Calculated properties

When a neutral Si vacancy (Vac_{Si}) (next to 3 Ge, 4 Mo, 2 Si and 1 V) in Ge5Mo3Si3V (Pm) (24-atom cell, from the pure elements) is calculated with DFT-LDA (remark: doubtful: it includes the strain energy of another functional's geometry), the formation energy is 3.91 eV.
We ran PET-OMAD-S (machine-learned potential) on a neutral Ca vacancy in CaMgSc2Zn4 (R-3m) (32-atom cell, from the pure elements) and found that its formation energy is 1.38 eV.
We ran DFT (r2SCAN) on neutral interstitial H (H_{i}) in Ca4SSb2 (I-42d) (28-atom cell, from the pure elements) and found that its formation energy is 0.53 eV.
When neutral Ge on the Nb site (Ge_{Nb}) in GeNbO6Sc (P42nm) (36-atom cell, from the pure elements) is calculated with SevenNet-l3i5 (machine-learned potential), the formation energy is 4.80 eV.
When a neutral Ir vacancy (V_{Ir}) in AlIrSc2 (Fm-3m) (32-atom cell, from the pure elements) is calculated with DFT (PBEsol), the formation energy is 2.85 eV.
We ran r2SCAN+D3(BJ) on a neutral S vacancy (site 1 of 7) in NbW3S7Te (P3m1) (36-atom cell, from the pure elements) and found that its formation energy is 3.88 eV.
We ran DFT (r2SCAN) on a neutral P vacancy (site 2 of 2) in InAl5P2As4 (P3m1) (48-atom cell, from the pure elements) and found that its formation energy is 4.45 eV.
We ran DFT (r2SCAN) on a neutral Cu vacancy (V_{Cu}) in CuS2Y (P21/c) (32-atom cell, from the pure elements) and found that its formation energy is 0.60 eV.
When a neutral O vacancy (V_{O}) (site 4 of 7) in Cd3O7Zn4 (Cm) (28-atom cell, from the pure elements) is calculated with hybrid DFT (HSE06), the formation energy is 2.93 eV.
When a neutral In vacancy (next to 1 Ga and 3 Se) in InGa2TeSe2 (P1) (36-atom cell, from the pure elements) is calculated with PET-OMat-S+D3(BJ) (machine-learned potential), the formation energy is 2.20 eV.
We ran SevenNet-0 (machine-learned potential) on a neutral Sc vacancy (V_{Sc}) in a sheet of InS3Sc (20-atom cell, from the pure elements) (remark: doubtful: the cell, or its vacuum, may be too small for this result) and found that its formation energy is 7.03 eV.
When neutral interstitial O (O_{i}) in CaGe2MgNi (I-4m2) (25-atom cell, from the pure elements) is calculated with DFT (r2SCAN), the formation energy is -2.28 eV.
When a neutral O vacancy (V_{O}) (site 2 of 5) in CdO8Zn7 (Pmm2) (32-atom cell, from the pure elements) is calculated with DFT (PBEsol), the formation energy is 3.83 eV.
When neutral Pt on the Co site (Pt_{Co}) in CoFePt2 (Cm) (36-atom cell, from the pure elements) is calculated with MACE-MPA-0 (machine-learned potential), the formation energy is -0.03 eV.
When a neutral K vacancy (V_{K}) in HfK2Li2Se4 (C2/m) (27-atom cell, from the pure elements) is calculated with r2SCAN+SOC (remark: doubtful: it includes the strain energy of another functional's geometry), the formation energy is 3.26 eV.
We ran DFT (PBEsol) on a neutral P vacancy (next to 4 Al) in InAl5P6 (C222) (24-atom cell, from the pure elements) and found that its formation energy is 4.05 eV.